First-principles data

monoclinic As2Se3 (P21/c), Ag on As's site, on the 4e site with 3 Se neighbours at a mean 2.42 Å by r2SCAN+rVV10 -> Ag–Se nearest-neighbour bond length for charge -2 2.58 Å, Ag off-site displacement, q = -2 0.14 Å